{"formula": "YbNi4Si", "sg": "Cmmm", "case": "(110) surface", "xc": "RPBE", "remark": "on the YbNi side of (110), nearest to Ni", "RPBE energy barrier for dissociative chemisorption of N2(g) [eV]": 1.00, "activation barrier E_a for N2(ads) dissociation calculated with the RPBE functional [eV]": 1.90, "RPBE energy of the N2 dissociation transition state relative to the gas-phase molecule and clean surface [eV]": 1, "RPBE dissociative adsorption energy of N2 (adjacent fragments) [eV]": 0.60}
{"formula": "MoZn4In8Sn3P16", "sg": "P-4m2", "case": "(112) surface", "xc": "r2SCAN", "surface formation energy [J/m²]": 0.77}
{"formula": "Cu2GeO3", "sg": "P63/m", "xc": "r2SCAN", "bulk modulus B [GPa]": 57}
{"formula": "Ni5Al3Si5", "sg": "R3m", "xc": "r2SCAN", "theoretical band-gap energy [eV]": 0.00}
{"formula": "Zr3Ni2Si3", "sg": "Pnma", "xc": "r2SCAN", "ΔE_f [eV per atom]": -0.77}
{"formula": "Ni2ZrSb", "sg": "Fm-3m", "xc": "r2SCAN", "rigidity modulus [GPa]": 39, "modulus of elasticity in tension [GPa]": 109}
{"formula": "Pt10Au3Zn3", "sg": "P4/mmm", "xc": "r2SCAN", "theoretical density [g/cc]": 18.54, "decomposition energy ΔE_d (compound minus competing phases) [meV atom⁻¹]": 15, "cohesive energy [eV per atom]": 4.73, "N(E_F) [per eV per atom]": 0.80}
{"formula": "Na12(CN2)5", "sg": "C2/m", "xc": "r2SCAN", "ΔE_f [eV per atom]": -0.51}